Task: estimate the r2SCAN ΔSCF on r2SCAN+rVV10 geometries result for a surface Mo atom (bonded to 10 Mo, and to 2 Cl and Mo of the adsorbate; 0.3 Å above the adsorbate-free surface's top heavy atom; one of 2 alike) beside reacted MoCl5 (split into ClMo (on Mo) and 4 × Cl (on Mo)) on clean Mo(110) (surface coverage 0.89 nm⁻²) (remark: its lab check passed, but had no case like this; other products may be lower).
Answer: Mo 3d5/2 binding energy (referenced to the Fermi level, calibrated to one measured line) 227.88 eV, ΔBE(Mo 3d5/2) vs. the substrate peak -0.01 eV, initial-state part of BE(Mo 3d5/2) − BE(substrate Mo 3d5/2) 0.18 eV and Mo 3d5/2 final-state shift vs. the substrate line -0.19 eV